Formula & Space group & System & Method & Result \\
\hline
rhombohedral NiIr4Si2 & R-3m & +1.5% equibiaxial strain in (0001) & PET-OMAD-S (machine-learned potential) & lowest zone-centre optic mode frequency (negative when imaginary) 96.68 cm^-1 \\
PtCu2 & Fm-3m & on the lattice of PtAl2 & HSE12s & calculated E_gap 0.0 eV \\